{"formula": "ZrCoPtZn", "sg": "F-43m", "case": "on the lattice of ZrCoNiZn", "xc": "HSE", "net moment [μB/atom]": 0.25}
{"formula": "HfZrCu", "sg": "I4mm", "xc": "r²SCAN", "density of states within about 0.2 eV of the Fermi level [states/eV per atom]": 0.506, "mean Fermi velocity [10⁵ m/s]": 3.864, "Drude plasma energy (mean over directions) [eV]": 3.534, "Drude plasma energy (in the basal plane) [eV]": 3.791, "Drude plasma energy (along c) [eV]": 2.953, "resistivity times mean free path, ρλ (mean over directions) [10⁻¹⁶ Ω m²]": 18.07}